Calculated properties

Within DFT-r2SCAN, diamond (C) (+1.5% uniaxial deformation along [001]) is found to have an E(ε) − E(0) of 4.116 meV atom⁻¹ and a uniaxial stress (tension positive) of 16.07 GPa.

Within DFT-PBE, L10 MgIn ((110) plane strained biaxially by +1%) (remark: without LO-TO splitting) is found to have a maximum zone-center phonon frequency (no LO-TO splitting) of 182 1/cm.